Simulation summary

| Compound | Space group | Theory | Result |
|---|---|---|---|
| CsRbTlBr3 | P21/m | r²SCAN+rVV10 | electron DOS effective mass 5.9 m_0; Nc at 300 K 3.6e+20 per cm³; gap to the next-higher conduction band 0.00 eV; mh* 5.6 m_0; hole DOS effective mass 7.6 m_0; effective density of states in the valence band at 300 K 5.2e+20 per cm³ |
| Ca1 F1 H1 O1 | Pmn2₁, #31 | r2SCAN | electron DOS effective mass 0.54 m_0; Nc at 300 K 9.9e+18 per cm³; gap to the next-higher conduction band 1.67 eV; mh* 5.5 m_0; hole DOS effective mass 7.6 m_0; effective density of states in the valence band at 300 K 5.2e+20 per cm³ |
| Hg1 Mg1 P4 Si2 | I4̄, #82 | r2SCAN | electron DOS effective mass 0.50 m_0; Nc at 300 K 8.9e+18 per cm³; gap to the next-higher conduction band 0.11 eV; mh* 0.81 m_0; hole DOS effective mass 1.8 m_0; effective density of states in the valence band at 300 K 5.9e+19 per cm³ |
| MgBr₂·6H₂O | C2/m, #12 | r²SCAN+rVV10 | electron DOS effective mass 0.42 m_0; Nc at 300 K 6.8e+18 per cm³; gap to the next-higher conduction band 2.31 eV; mh* 4.5 m_0; hole DOS effective mass 6.8 m_0; effective density of states in the valence band at 300 K 4.4e+20 per cm³ |
| Au1 Ba1 Ce1 Se3 | Cmcm, #63 | r²SCAN+rVV10 | electron DOS effective mass 1.7 m_0; Nc at 300 K 5.6e+19 per cm³; energy difference from the first conduction band to the next with the same spin 0.00 eV; hole DOS effective mass 31 m_0; effective density of states in the valence band at 300 K 4.3e+21 per cm³; separation of the two highest valence bands in the VBM spin channel 0.00 eV |
| ordered LiI₀.₅Br₀.₅ | P3m1, #156 | r²SCAN+rVV10 | electron DOS effective mass 0.40 m_0; Nc at 300 K 6.4e+18 per cm³; gap to the next-higher conduction band 1.73 eV; mh* 1.6 m_0; hole DOS effective mass 4.0 m_0; effective density of states in the valence band at 300 K 2e+20 per cm³ |
| In1 Na1 Te2 | I4/mcm, #140 | r²SCAN+rVV10 | electron DOS effective mass 0.25 m_0; Nc at 300 K 3.1e+18 per cm³; gap to the next-higher conduction band 2.21 eV; mh* 0.62 m_0; hole DOS effective mass 1.7 m_0; effective density of states in the valence band at 300 K 5.7e+19 per cm³ |
| As1 O3 Tl1 | P3̄1c, #163 | r²SCAN+rVV10 | electron DOS effective mass 1.1 m_0; Nc at 300 K 2.7e+19 per cm³; gap to the next-higher conduction band 0.04 eV; mh* 0.52 m_0; hole DOS effective mass 0.60 m_0; effective density of states in the valence band at 300 K 1.2e+19 per cm³ |
| Ac2 K1 Pa1 Se6 | R3, #146 | r²SCAN+rVV10 | electron DOS effective mass 28 m_0; Nc at 300 K 3.7e+21 per cm³; gap to the next-higher conduction band 0.19 eV; mh* 4.8 m_0; hole DOS effective mass 7.6 m_0; effective density of states in the valence band at 300 K 5.3e+20 per cm³ |
| Mg1 Ni1 O6 Si2 | C2/c, #15 | r²SCAN+U | electron DOS effective mass 9.5 m_0; Nc at 300 K 7.3e+20 per cm³; energy difference from the first conduction band to the next with the same spin 0.00 eV; mh* 8.4 m_0; hole DOS effective mass 12 m_0; effective density of states in the valence band at 300 K 9.9e+20 per cm³ |
| Fe2PoBr8 | C2/m | r²SCAN+U+rVV10 | electron DOS effective mass 1.5 m_0; Nc at 300 K 4.6e+19 per cm³; energy difference from the first conduction band to the next with the same spin 0.32 eV; mh* 3.0 m_0; hole DOS effective mass 4.4 m_0; effective density of states in the valence band at 300 K 2.3e+20 per cm³ |
| Cu1 Ho1 Pb1 Se3 | Pnma, #62 | r2SCAN | electron DOS effective mass 2.6 m_0; Nc at 300 K 1e+20 per cm³; gap to the next-higher conduction band 0.00 eV; mh* 0.94 m_0; hole DOS effective mass 1.2 m_0; effective density of states in the valence band at 300 K 3.1e+19 per cm³ |
| Cs3 F8 Mo1 | I4̄2m, #121 | r²SCAN+U | electron DOS effective mass 2.2 m_0; Nc at 300 K 8.2e+19 per cm³; energy difference from the first conduction band to the next with the same spin 0.64 eV; energy separation to the opposite-spin conduction band minimum 0.42 eV; mh* 30 m_0; hole DOS effective mass 15 m_0 |
| In6S7 | P21/m | r2SCAN | electron DOS effective mass 0.48 m_0; Nc at 300 K 8.4e+18 per cm³; gap to the next-higher conduction band 0.25 eV; mh* 0.50 m_0; hole DOS effective mass 0.52 m_0; effective density of states in the valence band at 300 K 9.4e+18 per cm³ |
| Ba1 Lu2 Te4 | Pnma, #62 | r²SCAN+rVV10 | electron DOS effective mass 0.47 m_0; Nc at 300 K 8.1e+18 per cm³; gap to the next-higher conduction band 0.25 eV; mh* 0.48 m_0; hole DOS effective mass 0.72 m_0; effective density of states in the valence band at 300 K 1.5e+19 per cm³ |
| Ag1 O4 Te1 | Pca2₁, #29 | r2SCAN | electron DOS effective mass 3.8 m_0; Nc at 300 K 1.9e+20 per cm³; energy difference from the first conduction band to the next with the same spin 0.00 eV; mh* 2.2 m_0; hole DOS effective mass 2.3 m_0; effective density of states in the valence band at 300 K 8.8e+19 per cm³ |